DFT results

BaCaO4 (P-1, #2) | PBE0 | ε(0): 14
Zn2Pt3Ba (Cmmm, #65), (131)-oriented surface | r²SCAN+rVV10 | surface energy σ: 1.3 J m-2